DFT results

rev-vdW-DF2 predicts that Sn1 Te4 Zn3 (P4/mmm) (remark: doubtful) has an electronic density of states near the Fermi level (within about 0.2 eV) of 0.346 states/eV per atom.

DFT (PBE) gives N2 Ti1 Zr1 (P4/mmm) (-1.5% uniaxial deformation along [001]) an electronic density of states near the Fermi level (within about 0.2 eV) of 0.421 states/eV per atom, an average band velocity magnitude at E_F of 7.266 10⁵ m/s, a ΔE vs. the undeformed cell of 3.995 meV per atom and a σ_uniaxial (tensile > 0) of -7.994 GPa.

DFT (PBEsol) predicts that CoSe (P63/mmc) (+1.5% uniaxial strain along [0001], other dimensions held) has an electronic density of states near the Fermi level (within about 0.2 eV) of 0.954 states/eV per atom, a ΔE vs. the undeformed cell of 2.355 meV per atom and a σ_uniaxial (tensile > 0) of 3.684 GPa.

DFT-LDA gives As1 Bi1 Ga3 P1 (Imm2) (lattice fixed to that of In3PAsBi) (remark: doubtful) an electronic density of states near the Fermi level (within about 0.2 eV) of 0.097 states/eV per atom.

SCAN predicts that Ag2 As1 Li2 Sb3 Sn2 (Fmm2) has an electronic density of states near the Fermi level (within about 0.2 eV) of 0.172 states/eV per atom.

DFT-LDA gives Bi2 Ca1 (Cmcm) (remark: doubtful) an electronic density of states near the Fermi level (within about 0.2 eV) of 0.402 states/eV per atom.

DFT (PBE) predicts that C1 Ge1 Si1 Sn1 (Cm) (+1.5% (001) biaxial strain) has an electronic density of states near the Fermi level (within about 0.2 eV) of 0.085 states/eV per atom, a ΔE vs. the undeformed cell of 4.026 meV per atom and a direction-averaged in-plane stress σ_ip (positive for tension) of 2.297 GPa.

DFT (PBE) predicts that B2 NiAl (-2% uniaxial deformation along [110]) has an electronic density of states near the Fermi level (within about 0.2 eV) of 0.424 states/eV per atom, an average band velocity magnitude at E_F of 6.896 10⁵ m/s, a ΔE vs. the undeformed cell of 3.581 meV per atom and a σ_uniaxial (tensile > 0) of -4.297 GPa.

GFN1-xTB (tight binding) gives C2 Ge2 Si3 Ta1 (Cmm2) (at a pressure of 5 GPa) an electronic density of states near the Fermi level (within about 0.2 eV) of 0.538 states/eV per atom.

DFT (PBEsol) gives BiSe (P63/mmc) (on the lattice of InSe) (remark: doubtful) an electronic density of states near the Fermi level (within about 0.2 eV) of 0.519 states/eV per atom and an average band velocity magnitude at E_F of 7.126 10⁵ m/s.

r2SCAN meta-GGA gives a sheet of TaWMoS6 an electronic density of states near the Fermi level (within about 0.2 eV) of 0.299 states/eV per atom.

WC gives LiMg (P4/mmm) an electronic density of states near the Fermi level (within about 0.2 eV) of 0.410 states/eV per atom and an average band velocity magnitude at E_F of 9.131 10⁵ m/s.